{"formula": "SnO2", "sg": "I-42d", "xc": "B3LYP", "computed band-gap energy [eV]": 4.14, "experiment": "SnO2 (rutile, P42/mnm): band gap = 3.7 eV"}
{"formula": "NbTaCSi", "sg": "P4/mmm", "xc": "GGA-PBE", "density [g/cm^3]": 9.165, "⟨dNN⟩ [Å]": 2.408, "unit-cell parameter a [Å]": 3.437, "c-axis lattice parameter [Å]": 4.816, "⟨d⟩ from the Nb site to its 6 NNs [Å]": 2.423}
{"formula": "MoB2", "sg": "P6/mmm", "case": "in the VB2 lattice", "xc": "r²SCAN", "near-Fermi-level density of states (DOS, window half-width ≈ 0.2 eV) [states/eV per atom]": 0.383, "⟨vF⟩ [10⁵ m/s]": 7.744, "Hill shear modulus [GPa]": 239.9, "E_VRH [GPa]": 620.6, "C11 [GPa]": 816.1, "C12 [GPa]": 298.9, "experiment": "unstrained MoB2 (phase not stated): Young's modulus = 569 GPa"}
{"formula": "ZrNbSi4", "sg": "Amm2", "xc": "PET-MAD-S 1.6 (machine-learned potential)", "Hill shear modulus [GPa]": 86.22, "E_VRH [GPa]": 214.7}
{"formula": "ordered Mn3Ga0.5Al0.5", "sg": "Cmmm", "xc": "GGA-PBEsol", "near-Fermi-level density of states (DOS, window half-width ≈ 0.2 eV) [states/eV per atom]": 0.934, "spin polarization ratio near the Fermi energy [%]": -48.14, "maximum spin magnetic moment on a single atom [μB]": 2.512}
{"formula": "GaAlBN3", "sg": "P3m1", "xc": "r²SCAN", "static dielectric constant κ": 11.6}
{"formula": "Mo3VS4Se4", "sg": "P3m1", "case": "-0.5% biaxial strain in the (0001) plane", "xc": "PBE+D3(BJ)", "unit-cell parameter a [Å]": 3.196, "c-axis lattice parameter [Å]": 24.68, "density [g/cm^3]": 5.956, "⟨dNN⟩ [Å]": 2.425, "shortest bond length from Mo to its first coordination sphere [Å]": 2.398, "longest Mo bond length in the first coordination shell [Å]": 2.522}
{"formula": "HfNb7N8", "sg": "Pmmm", "xc": "GGA-PBEsol", "formation energy [eV/atom]": -1.31}
{"formula": "BaNaAgSnSe4", "sg": "C2", "case": "at 2 GPa", "xc": "GGA-PBE", "remark": "doubtful", "static dielectric constant κ": 13.3}
{"formula": "Cu2ScGaO4", "sg": "P-3m1", "xc": "MACE-MPA-0 (machine-learned potential)", "bulk modulus K [GPa]": 131}
{"formula": "HfPtSe4", "sg": "P2/m", "case": "-0.8% biaxial strain in the (100) plane", "xc": "MACE-MPA-0+D3(BJ) (machine-learned potential)", "E(ε) − E(0) [meV atom⁻¹]": 0.812, "average of the two in-plane principal stresses (tension taken as positive) [GPa]": -0.713}
{"formula": "Ba2RuTaO6", "sg": "Fm-3m", "xc": "PET-OMat-S (machine-learned potential)", "volume per atom [A^3/atom]": 13.7}
{"formula": "Pb2RuSnO6", "sg": "P4/mmm", "xc": "GGA-PBEsol", "unit-cell parameter a [Å]": 3.968, "c-axis lattice parameter [Å]": 8.154, "density [g/cm^3]": 9.446, "⟨dNN⟩ [Å]": 2.150}
{"formula": "VTe2", "case": "sheet", "xc": "GGA-PBE", "spin polarization ratio near the Fermi energy [%]": -20.70}
{"formula": "SrAg2", "sg": "Imma", "case": "(001) plane strained biaxially by +3%", "xc": "GGA-PBE", "remark": "doubtful", "E(ε) − E(0) [meV atom⁻¹]": 7.577}
{"formula": "TaMoN2", "sg": "P-3m1", "case": "(10-10) plane strained biaxially by -0.8%", "xc": "GGA-PBEsol", "volume per atom [A^3/atom]": 10.1}
{"formula": "B2NP", "sg": "Pmm2", "case": "at 0.5 GPa", "xc": "PBE+D3(BJ)", "mh* (harmonic average over directions) [mₑ]": 0.478}
{"formula": "CdMgSSe", "sg": "Pmm2", "xc": "mBJ", "mh* (harmonic average over directions) [mₑ]": 0.642}
{"formula": "ZnGeN2", "sg": "P21/c", "case": "+2% [100] uniaxial strain", "xc": "LDA", "E(ε) − E(0) [meV atom⁻¹]": 2.908, "axial stress under uniaxial loading (tensile positive) [GPa]": 4.061}
{"formula": "ordered Ge0.875Si0.125", "sg": "P3m1", "case": "-1.5% [11-20] uniaxial strain", "xc": "r²SCAN", "lowest optical-branch frequency at the BZ center (negative for an imaginary mode) [cm⁻¹]": 53.16}
{"formula": "TaHfCN", "sg": "Pmm2", "xc": "GGA-PBE", "formation energy [eV/atom]": -0.73}
{"formula": "FeScO3", "sg": "R32", "case": "in the FeAlO3 lattice", "xc": "GGA-PBEsol", "magnetization M [μ_B/atom]": 0.20}
{"formula": "TiBiAl2O6", "sg": "R3", "xc": "CHGNet 0.3.0 (machine-learned potential)", "volume per atom [A^3/atom]": 10.6}
{"formula": "MgZnGe2O6", "sg": "Pmc21", "xc": "rigid-ion Morse (force field)", "lowest optical-branch frequency at the BZ center (negative for an imaginary mode) [cm⁻¹]": 100.8}